Simulation summary

Ge3Si5 (Amm2), +4.5% biaxial strain in the (001) plane, other dimensions held by PBEsol0 => calculated energy gap 1.35 eV